Computed values

compound & space group & functional & remark & E$_{f}$ [eV per atom] \\
\hline
orthorhombic Se$_{4}$Sn$_{3}$Zn & Amm2, orthorhombic & DFT-HSE06 & - & -0.41 \\
hexagonal S$_{4}$SnW & P-6m2, hexagonal & rVV10 & - & -0.45 \\
monoclinic AuCsKP & P2$_{1}$/m, monoclinic & DFT-r2SCAN & - & -0.58 \\
NbAlN2 & P3m1 & DFT-r2SCAN & - & -1.03 \\
tetragonal BNTa$_{4}$ & I-4m2, tetragonal & DFT-HSE06 & doubtful: it includes the strain energy of another functional's geometry & -0.60 \\
tetragonal Al$_{3}$Mn$_{2}$Ni & P4/mmm, tetragonal & MACE-MPA-0 (machine-learned potential) & - & -0.42 \\
orthorhombic Pt$_{2}$Ta & Immm, orthorhombic & PET-OMAD-S (machine-learned potential) & - & -0.76 \\
tetragonal Cu$_{4}$MnSe$_{4}$ & I-42m, tetragonal & DFT (LDA) & doubtful: it includes the strain energy of another functional's geometry & -0.14 \\
tetragonal Au$_{4}$BNi$_{2}$Ti$_{2}$ & I4/mmm, tetragonal & r²SCAN+rVV10 & - & -0.03 \\
tetragonal K$_{2}$NaNbO$_{8}$ & I-42m, tetragonal & DFT-r2SCAN & - & -1.49 \\
orthorhombic B$_{4}$Mn$_{2}$Zr & Imm2, orthorhombic & WC & doubtful: it includes the strain energy of another functional's geometry & -0.41 \\
tetragonal AgCuGeS$_{4}$Zn & I-4, tetragonal & rSCAN & doubtful: it includes the strain energy of another functional's geometry & -0.52 \\
monoclinic CrCu$_{2}$O$_{4}$Sc & C2/m, monoclinic & DFT-PBEsol & - & -1.89 \\
monoclinic Br$_{3}$ClKRbTl$_{2}$ & Pm, monoclinic & DFT (LDA) & - & -1.48 \\
Mg3BeN2O & P4/mmm & AM05 & doubtful: it includes the strain energy of another functional's geometry & -1.25 \\
rhombohedral Co$_{2}$Ge$_{2}$Ni & R3m, rhombohedral & PET-OMat-S (machine-learned potential) & - & -0.09 \\
hexagonal AuInO$_{2}$ & P6$_{3}$/mmc, hexagonal & SevenNet-0 (machine-learned potential) & - & -1.02 \\
orthorhombic AsLaNNi$_{2}$ & Cmcm, orthorhombic & optB86b-vdW & doubtful: it includes the strain energy of another functional's geometry & -0.85 \\
tetragonal BiOPPb$_{4}$ & I4mm, tetragonal & DFT-PBEsol & - & -0.15 \\
TiW2N3 & Cm & SevenNet-0 (machine-learned potential) & - & -0.68 \\
hexagonal AsBa & P-6m2, hexagonal & DFT-PBEsol & - & -1.01 \\
rhombohedral CaCu$_{2}$Pt$_{6}$Sr$_{3}$ & R3m, rhombohedral & PET-OMat-S (machine-learned potential) & - & -0.74 \\
trigonal Cu$_{3}$Ni$_{2}$Pt & P3m1, trigonal & DFT-PBEsol & - & 0.01 \\
rhombohedral AsCaISr & R3m, rhombohedral & DFT-r2SCAN & - & -1.73 \\
monoclinic AsBiTe$_{3}$ & Cm, monoclinic & mBEEF & doubtful: it includes the strain energy of another functional's geometry & -0.06 \\
Zr3C2As & P63/mmc & DFT-HSE06 & - & -1.13 \\
trigonal C$_{4}$GeHfTi$_{2}$ & P3m1, trigonal & DFT-PBEsol & - & -0.03 \\
rhombohedral MgN$_{3}$O$_{6}$Rb & R3, rhombohedral & DFT-PBEsol & - & -0.98 \\
tetragonal Cu$_{2}$Ge$_{4}$TiW & P4mm, tetragonal & DFT-HSE06 & doubtful: it includes the strain energy of another functional's geometry & -0.11 \\
tetragonal CuSr$_{2}$ & I4/mmm, tetragonal & SevenNet-l3i5 (machine-learned potential) & - & -0.02 \\
rhombohedral CGe$_{2}$Pb$_{7}$ & R3m, rhombohedral & DFT (LDA) & - & 0.61 \\
rhombohedral CsI$_{6}$In$_{2}$Y & R3, rhombohedral & DFT-PBEsol & - & -1.21 \\